Computed values

DFT (r2SCAN) gives an In atom (bonded to 5 O at 2.09 to 2.25 Å) in non-crystalline In–Ga–Zn oxide with [In]:[Ga]:[Zn] = 2:1:3 (sample 4, generated by quenching, no defect introduced) (remark: such values missed their lab check, which had only other elements; a learned potential made the glass; the sign means little, as η is near 1) a C_Q(¹¹⁵In) of 159 MHz and an EFG asymmetry parameter η of 0.93.

HSE06 on r²SCAN geometries gives an In atom (bonded to 5 O; 2.59 Å from the defect) at interstitial H (charge +1; as a hydroxyl; nearest metals Zn at 2.3 Å, Zn at 2.3 Å, Zn at 2.6 Å, In at 2.6 Å and In at 2.8 Å) in amorphous ternary oxide containing indium and zinc in a mole ratio of 1 to 1 (remark: such values missed their lab check, which had only other elements; a learned potential made the glass) a C_Q(¹¹⁵In) of -287 MHz.

DFT (r2SCAN) gives an In atom (bonded to 5 O; 3.78 Å from the defect) at an O vacancy holding one H (charge +1; as H on metal; the missing O was bonded to 1 In, 1 Ga and 1 Zn; nearest metals Ga at 1.8 Å, Zn at 2.0 Å, In at 2.2 Å, In at 3.3 Å and In at 3.7 Å) in non-crystalline In–Ga–Zn oxide with [In]:[Ga]:[Zn] = 10:1:1 (remark: such values missed their lab check, which had only other elements; a learned potential made the glass; the structure isn't a minimum in HSE06) a C_Q(¹¹⁵In) of -188 MHz and an EFG asymmetry parameter η of 0.12.

HSE06 on r²SCAN geometries predicts that an In atom (bonded to 5 O at 2.05 to 2.48 Å) in amorphous ternary oxide containing indium and gallium in a mole ratio of 1 to 1 (sample 7, generated by quenching, no defect introduced) (remark: such values missed their lab check, which had only other elements; a learned potential made the glass) has a C_Q(¹¹⁵In) of 231 MHz.

DFT (r2SCAN) gives an In atom (with a share of the trapped electrons; neighbours O at 2.07, 2.12 and 2.13 Å; nearest metal In at 2.86 Å; 1.89 Å from the defect) at an O vacancy (charge 0; the missing O was bonded to 2 In and 2 Zn; nearest metals In at 1.9 Å, In at 1.9 Å, Zn at 2.2 Å, Zn at 2.3 Å and Ga at 3.4 Å) in non-crystalline InGaZnO4 formed by cooling at 3 kelvin per picosecond (remark: such values missed their lab check, which had only other elements; a learned potential made the glass) a C_Q(¹¹⁵In) of 232 MHz and an EFG asymmetry parameter η of 0.84.

DFT (r2SCAN) gives an In atom (bonded to 6 O; 2.51 Å from the defect) at interstitial H (charge -1; as a hydroxyl; nearest metals Ga at 2.3 Å, In at 2.4 Å, In at 2.5 Å, In at 2.7 Å and In at 2.8 Å) in amorphous ternary oxide containing indium and gallium in a mole ratio of 2 to 1 (remark: such values missed their lab check, which had only other elements; a learned potential made the glass; it may ionize in a larger cell; metals trap two of the electrons, and in HSE06 such forms are almost never as stable as charge +1) a C_Q(¹¹⁵In) of 250 MHz and an EFG asymmetry parameter η of 0.41.

LAK on r²SCAN geometries predicts that an In atom (with a share of the trapped electrons; neighbours O at 2.15, 2.18, 2.33 and 2.50 Å; H at 2.40 Å; nearest metal Zn at 2.94 Å; 1.75 Å from the defect) at an O vacancy holding one H (charge -1; as H on metal; the missing O was bonded to 1 In and 3 Zn; nearest metals In at 1.7 Å, Zn at 1.9 Å, Zn at 2.0 Å, Zn at 2.2 Å and Zn at 3.1 Å) in amorphous ternary oxide containing indium and zinc in a mole ratio of 1 to 3 (remark: such values missed their lab check, which had only other elements; a learned potential made the glass; it may ionize in a larger cell; metals trap two of the electrons, and in HSE06 such forms are almost never as stable as charge +1) has a C_Q(¹¹⁵In) of -295 MHz and an EFG asymmetry parameter η of 0.51.

DFT (r2SCAN) predicts that an In atom (bonded to 5 O; 2.57 Å from the defect) at interstitial H (charge +1; as a hydroxyl; nearest metals In at 2.4 Å, In at 2.6 Å, In at 2.7 Å, In at 2.9 Å and In at 3.0 Å) in amorphous-phase In2O3 (remark: such values missed their lab check, which had only other elements; a learned potential made the glass) has a C_Q(¹¹⁵In) of -239 MHz and an EFG asymmetry parameter η of 0.39.

LAK on r²SCAN geometries gives an In atom (neighbours O at 2.05, 2.22, 2.24, 2.38 and 2.42 Å; H at 1.80 Å; nearest metal Zn at 2.86 Å; 1.8 Å from the defect) at interstitial H (charge -1; as H on metal; nearest metals In at 1.8 Å, Ga at 2.4 Å, Ga at 2.9 Å, In at 2.9 Å and Zn at 3.0 Å) in non-crystalline In–Ga–Zn oxide with [In]:[Ga]:[Zn] = 3:2:1 (remark: such values missed their lab check, which had only other elements; a learned potential made the glass; usually not the lowest form at this charge) a C_Q(¹¹⁵In) of -442 MHz and an EFG asymmetry parameter η of 0.41.

LAK on r²SCAN geometries gives an In atom (bonded to 6 O; to 5 O without the defect; 3.65 Å from the defect) at an O vacancy holding two H (charge 0; as two H on metals; the missing O was bonded to 1 In and 2 Ga; nearest metals Ga at 1.8 Å, In at 2.2 Å, Ga at 2.4 Å, Ga at 3.4 Å and Ga at 3.8 Å) in non-crystalline In–Ga–Zn oxide with [In]:[Ga]:[Zn] = 2:3:1 (remark: such values missed their lab check, which had only other elements; a learned potential made the glass) a C_Q(¹¹⁵In) of -322 MHz.

HSE06 on r²SCAN geometries predicts that an In atom (bonded to 5 O at 2.04 to 2.21 Å) in amorphous ternary oxide containing indium and zinc in a mole ratio of 2 to 1 (sample 3, generated by quenching, no defect introduced) (remark: such values missed their lab check, which had only other elements; a learned potential made the glass) has a C_Q(¹¹⁵In) of 377 MHz.

LAK on r²SCAN geometries predicts that an In atom (bonded to 6 O; to 5 O without the defect; 2.95 Å from the defect) at interstitial H (charge -1; as a hydroxyl; nearest metals Zn at 2.4 Å, In at 2.6 Å, In at 2.7 Å, In at 3.0 Å and In at 3.3 Å) in non-crystalline In–Ga–Zn oxide with [In]:[Ga]:[Zn] = 4:1:1 (remark: such values missed their lab check, which had only other elements; a learned potential made the glass; metals trap two of the electrons, and in HSE06 such forms are almost never as stable as charge +1; includes a lasting rearrangement of the glass) has a C_Q(¹¹⁵In) of 279 MHz.

DFT (r2SCAN) predicts that an In atom (bonded to 5 O; to 6 O without the defect; 2.45 Å from the defect) at an O vacancy (charge 0; the missing O was bonded to 3 In; nearest metals In at 1.8 Å, In at 1.9 Å, In at 2.4 Å, Zn at 3.0 Å and In at 3.8 Å) in amorphous ternary oxide containing indium and zinc in a mole ratio of 5 to 1 (remark: such values missed their lab check, which had only other elements; a learned potential made the glass; the sign means little, as η is near 1) has a C_Q(¹¹⁵In) of -244 MHz and an EFG asymmetry parameter η of 0.94.

HSE06 on r²SCAN geometries gives an In atom (bonded to 6 O; 3.86 Å from the defect) at an O vacancy (charge 0; the missing O was bonded to 1 In and 2 Zn; nearest metals Zn at 1.6 Å, In at 1.6 Å, Zn at 1.9 Å, Ga at 3.4 Å and Ga at 3.6 Å) in non-crystalline In–Ga–Zn oxide with [In]:[Ga]:[Zn] = 1:2:1 (remark: such values missed their lab check, which had only other elements; a learned potential made the glass) a C_Q(¹¹⁵In) of -76 MHz.

DFT (r2SCAN) gives an In atom (bonded to 6 O at 2.07 to 2.44 Å) in amorphous ternary oxide containing indium and gallium in a mole ratio of 1 to 5 (sample 5, generated by quenching, no defect introduced) (remark: such values missed their lab check, which had only other elements; a learned potential made the glass) a C_Q(¹¹⁵In) of 339 MHz and an EFG asymmetry parameter η of 0.88.

DFT (r2SCAN) gives an In atom (bonded to 5 O; 2.87 Å from the defect) at interstitial H (charge +1; as a hydroxyl; nearest metals Ga at 2.5 Å, In at 2.9 Å, In at 2.9 Å, Ga at 3.0 Å and Ga at 3.2 Å) in amorphous ternary oxide containing indium and gallium in a mole ratio of 1 to 2 (remark: such values missed their lab check, which had only other elements; a learned potential made the glass; the structure isn't a minimum in HSE06) a C_Q(¹¹⁵In) of -219 MHz and an EFG asymmetry parameter η of 0.76.